DFT results

Pt3Se6TaTe2 [P3m1] by DFT (LDA) → density of states within about 0.4 eV of the Fermi energy 0.393 states/eV per atom
Au5Cu3 [Cmmm] by r2SCAN+D4 → density of states within about 0.4 eV of the Fermi energy 0.282 states/eV per atom
FePdNi2N [P4/mmm], Al substituting for Fe, 1 in 6 by DFT-r2SCAN → density of states within about 0.4 eV of the Fermi energy 0.688 states/eV per atom, electron spin polarization in an energy window around E_F -54.56 %, total magnetic moment per cell 21.37 μB, maximum spin magnetic moment on a single atom 3.004 μB
MoRuTaTi [F-43m], neutral Ru antisite on the Ti site, 32-atom simulation cell by PBEsol+SOC → density of states within about 0.4 eV of the Fermi energy 0.603 states/eV per atom
Nb5Ta2 [I4/mmm], neutral Ta-site vacancy, 35-atom simulation cell by DFT-PBEsol → density of states within about 0.4 eV of the Fermi energy 1.333 states/eV per atom
YSc3Zn8 [P3m1], neutral Sc vacancy (next to 1 Sc, 3 Y and 12 Zn), 36-atom cell by DFT-r2SCAN → density of states within about 0.4 eV of the Fermi energy 0.659 states/eV per atom
AuCCoLa2 [P4/mmm] by DFT-PBEsol → density of states within about 0.4 eV of the Fermi energy 0.622 states/eV per atom, polycrystalline shear modulus in the Voigt-Reuss-Hill approximation 41.28 GPa, VRH Young's modulus 109.4 GPa, C11 181.5 GPa, C12 57.22 GPa, C13 46.60 GPa
Mo4Ta3W2 [P-3m1], neutral Mo-site vacancy (next to 1 Mo, 4 Ta and 3 W), 36-atom simulation cell by optB88-vdW → density of states within about 0.4 eV of the Fermi energy 0.584 states/eV per atom
Ir3Mo [P6_3/mmc] by mBEEF → density of states within about 0.4 eV of the Fermi energy 0.622 states/eV per atom
Al2BaGe2La [P-3m1] by DFT-r2SCAN → density of states within about 0.4 eV of the Fermi energy 0.422 states/eV per atom
BiC4Y8 [C2/m] by HSE12s → density of states within about 0.4 eV of the Fermi energy 0.610 states/eV per atom
iridium dioxide [P4_2/mnm], Se dopant on an Ir site, with 6.25% selenium by HISS → density of states within about 0.4 eV of the Fermi energy 0.202 states/eV per atom
AgZr3 [Pm-3n], Cd dopant on an Ag site, 1 out of 8 by AM05 → density of states within about 0.4 eV of the Fermi energy 1.163 states/eV per atom
Ni3Si4Ti [Pm], neutral Ti-site vacancy, 32-atom simulation cell by optB88-vdW → density of states within about 0.4 eV of the Fermi energy 0.537 states/eV per atom
Cu4InMn [P6_3mc], neutral Mn antisite on the In site, 36-atom simulation cell by DFT-PBEsol → density of states within about 0.4 eV of the Fermi energy 0.468 states/eV per atom, electron spin polarization in an energy window around E_F -21.65 %, total magnetic moment per cell 28.41 μB, maximum spin magnetic moment on a single atom 3.933 μB
MoV3 [Fm-3m] by v2-sregTM → density of states within about 0.4 eV of the Fermi energy 1.408 states/eV per atom
MoN3Ta2 [P-62m], neutral Mo-site vacancy, 36-atom simulation cell by SCAN+rVV10 → density of states within about 0.4 eV of the Fermi energy 0.266 states/eV per atom
Ba2MgSbO6 [Fm-3m], neutral O interstitial, 30-atom cell by DFT-r2SCAN → density of states within about 0.4 eV of the Fermi energy 0.547 states/eV per atom
AgTlO2 [R-3m], Au substituting for Ag, 25% Au by SCAN → density of states within about 0.4 eV of the Fermi energy 0.228 states/eV per atom
AgCa3Mg2 [C2/m], neutral Mg antisite on the Ca site (next to 3 Ag, 6 Ca and 5 Mg), 36-atom simulation cell by optB88-vdW → density of states within about 0.4 eV of the Fermi energy 0.718 states/eV per atom
Ba2BiO6Sn [Fm-3m], neutral Sn-site vacancy, 40-atom simulation cell by TM → density of states within about 0.4 eV of the Fermi energy 0.070 states/eV per atom
cubic perovskite BaFeO3, Al dopant on a Fe site, 1 out of 7 by DFT-r2SCAN → density of states within about 0.4 eV of the Fermi energy 0.228 states/eV per atom, electron spin polarization in an energy window around E_F -6.09 %, total magnetic moment per cell 23.12 μB, maximum spin magnetic moment on a single atom 3.154 μB
Ge2La2NSc2 [I4/mmm], neutral Ge antisite on the Sc site, 35-atom simulation cell by DFT-PBEsol → density of states within about 0.4 eV of the Fermi energy 0.602 states/eV per atom
Ga2PTi6 [P-62m], Hf dopant on a Ti site (12-fold site), 1 out of 18 by DFT-r2SCAN → density of states within about 0.4 eV of the Fermi energy 0.856 states/eV per atom
GeSc2SiV2 [P4mm], As dopant on a Ge site, 1 out of 4 by DFT-HSE06 → density of states within about 0.4 eV of the Fermi energy 0.399 states/eV per atom, electron spin polarization in an energy window around E_F 22.99 %, total magnetic moment per cell 5.272 μB, maximum spin magnetic moment on a single atom 0.292 μB
IrNb [P4/mmm] by HLE17 → density of states within about 0.4 eV of the Fermi energy 0.886 states/eV per atom
LaMn3Ge2 [P63/mmc], Cu substituting for Mn (7-fold site), 16.7% Cu by DFT-r2SCAN (remark: doubtful: the cells may be in different spin or electronic states, so their differences needn't come from the stated change) → density of states within about 0.4 eV of the Fermi energy 0.746 states/eV per atom, electron spin polarization in an energy window around E_F -28.77 %, total magnetic moment per cell 16.54 μB
BaAu4Bi [F-43m] by DFT-r2SCAN → density of states within about 0.4 eV of the Fermi energy 0.303 states/eV per atom
BCaPt3 [P-31m] by DFT-HSE06 → density of states within about 0.4 eV of the Fermi energy 0.216 states/eV per atom
CuMgPd2 [I4/mmm] by DFT-PBEsol → density of states within about 0.4 eV of the Fermi energy 0.245 states/eV per atom
Al5Fe [I4/mcm], neutral Al antisite on the Fe site, 24-atom simulation cell by DFT-HSE06 → density of states within about 0.4 eV of the Fermi energy 0.269 states/eV per atom
As4Ca2Pd3Sc [P-4m2] by optB86b-vdW → density of states within about 0.4 eV of the Fermi energy 0.386 states/eV per atom